r2SCAN+DMFT at 600 K, paramagnetic, with an assumed rate for phonons run on cubic SrLaNi2O6 [Fm-3m, no. 225], double counting: following, bands: r2scan, kelvin: 600 (remark: with mostly assumed scattering) finished: DMFT resistivity in the paramagnetic state at 600 K = 71 μΩ-cm